DFT results

According to MACE-MPA-0 (machine-learned potential), Al on the B site (site 4 of 5) in monoclinic B5In2N7 [Cm, #8] (1 in 15) has an energy of substitution of -0.67 eV.

At the OFR2 level, orthorhombic Ag3AlCuTi [Amm2, #38] (remark: doubtful: it includes the strain energy of another functional's geometry) shows a formation energy from the elements of -0.04 eV/atom.

At the DFT-PBEsol level, Se on the Sb site (site 3 of 3) in monoclinic AlAs2Ga4Sb3 [Cm, #8] (1 in 9) shows an energy of substitution of -0.15 eV.

According to SOGGA, neutral Ni on the Au site in tetragonal Au4Mg2Ni [I4/mmm, #139] (28-atom cell) has a mean density of states in a window of roughly ±0.4 eV centred on E_F of 0.332 states/eV per atom.

At the optB86b-vdW level, orthorhombic BrF2KPb [Cmcm, #63] (remark: doubtful: it includes the strain energy of another functional's geometry) shows a formation energy from the elements of -2.31 eV/atom.

According to DFT-r2SCAN, a (10-10) slab of rhombohedral Co3Ni3W2 [R32, #155] (9.7 Å film) has a workfunction of 4.71 eV.

At the SevenNet-l3i5 (machine-learned potential) level, tetragonal Al7GaLa2 [P-4m2, #115] shows a formation energy from the elements of -0.40 eV/atom.

At the DFT-HSE06 level, hexagonal Ag3In2La [P63/mmc, #194] shows a mean density of states in a window of roughly ±0.4 eV centred on E_F of 0.307 states/eV per atom.

According to r2SCAN+rVV10, a (100) slab of orthorhombic Co4Ni3 [Immm, #71] (3.6 Å film) has a net spin moment of 1.53 μB/atom.

According to MS1, Au on the Ir site in D019 Ir3W (1 in 18) has a mean density of states in a window of roughly ±0.4 eV centred on E_F of 0.582 states/eV per atom.

At the rev-vdW-DF2 level, neutral Pt on the Zr site in tetragonal MgPt2Zr2 [P4/mbm, #127] (30-atom cell) shows a mean density of states in a window of roughly ±0.4 eV centred on E_F of 0.658 states/eV per atom.

According to vdW-DF3-opt1, a (100) slab of tetragonal BiHfMg [P4/nmm, #129] (8.7 Å film) has a workfunction of 4.12 eV.

According to evGW@r2SCAN, triclinic Au2CoF12Fe [P-1, #2] has a calculated energy gap of 5.03 eV.

At the vdW-DF3-opt2 level, a (100) slab of orthorhombic MgPb2SSe2 [Imm2, #44] (4.1 Å film) (remark: doubtful: it includes the strain energy of another functional's geometry) shows a surface energy γ of 0.40 J/m².

According to DFT-PBEsol, a (10-10) slab of hexagonal AsRhZr [P-62m, #189] (5.7 Å film) (remark: doubtful: the cells may differ in a second way, such as a distortion that only some of them made, so their differences needn't come from the stated change) has an average distance from each atom to its closest neighbor of 2.543 Å, a slab thickness between the outermost nuclei of 4.237 Å and a shortest interatomic distance of 2.433 Å.

According to DFT-PBEsol, neutral Co on the Pt site (site 4 of 4) in monoclinic CoNi3Pt4Si8 [Pm, #6] (32-atom cell, from the pure elements) has a formation energy of 0.21 eV.

At the DFT-r2SCAN level, V2MoCr [P4/mmm] shows a calculated energy gap of 0.00 eV.

At the DFT-PBEsol level, orthorhombic Mn2Ni5Si [Pbam, #55] shows a unit cell dimension a of 4.951 Å, a lattice parameter b of 9.817 Å and a unit-cell parameter c of 3.625 Å.

According to DFT-r2SCAN, Sb substituting for Bi in BiRhF6 [R-3] (1 in 4) has a unit cell dimension a of 5.238 Å, a unit-cell parameter c of 14.86 Å, an average distance from the impurity site to the 6 nearest atoms of 2.196 Å and a change in average atomic volume of -0.302 %.

At the DFT-HSE06 level, the (110) surface of FrInO2 [I-42d] (6.7 Å film) shows an ionization energy of 5.16 eV.

At the vdW-DF2 level, orthorhombic BaGeNi [Pnma, #62] shows a formation energy from the elements of -0.55 eV/atom.

At the DFT-r2SCAN level, a (001) slab of monoclinic CuNi2 [C2/c, #15] (10.1 Å film) (remark: doubtful) shows a workfunction of 4.89 eV.

According to DFT-PBEsol, the (100) surface of Mg2HgZn2Se5 [I-4m2] (4.1 Å film) has a calculated energy gap of 1.81 eV.

According to DFT-HSE06, a (10-10) slab of trigonal LiNaNb2Se4 [P-3m1, #164] (15.1 Å film) has a workfunction of 4.54 eV.